## Ba3CaZn2N2Sb2 in Pm
optB88-vdW results
me*: 0.82 m_e

## Sr₄PbS₅ in I4/m
BLYP results
me*: 0.28 m_e

## CaF₂ in Fm3̄m
rSCAN results
me*: 0.55 m_e

## Bi₂SSe₂ in R3m, atomically thin sheet, N = 3 layers
r2SCAN+D3(BJ) results
me*: 0.14 m_e